Calculated properties

A $\mathrm{Zn_{Ag}}$ center in AgPt$_3$ (space group I4/mmm) (1 in every 8 substituted) was studied in r2SCAN meta-GGA, where its lattice constant a equals 3.956 Å, its lattice constant c equals 7.945 Å, its mean distance from the doped site to its 12 nearest neighbours equals 2.757 Å and its change in volume per atom equals -0.651 %.
Within DFT (PBEsol), a $\mathrm{Re_{Co}}$ center in AlCoMn$_2$ (space group F$\bar{4}$3m) (1 in every 8 substituted) (remark: doubtful) is found to have a calculated gap between filled and empty levels of 0.000 eV.